Calculated properties

Compound  Space group  Case  Method  Net magnetic moment [μB/atom]
Hf4MnFe3  P4/mmm  under 4 GPa  optPBE-vdW  0.0